MoNb<sub>2</sub> (Cmcm) by DFT (PBEsol) → bulk elastic modulus 212 GPa
BiNi<sub>4</sub>In<sub>4</sub>Sb<sub>3</sub> (P-43m) by hybrid DFT (HSE06) (remark: without LO-TO splitting) → highest phonon wavenumber at q = 0 (without LO–TO splitting) 184 cm^-1